Compound	Space group	Functional	Reflectance at 450 nm [%]	Reflectance at 550 nm [%]	Reflectance at 633 nm [%]	Reflectance at 650 nm [%]
RhZn7	Fm-3m	r2SCAN	56	60	60	61